First-principles data

DFT (PBEsol) predicts that three-coordinated fluorine in 4-nm-thick HfO2 on top of 1.22-nm-thick SiO2 with a dipole potential step of +0.2 V has an equivalent SiO₂ thickness of 2.12 nm.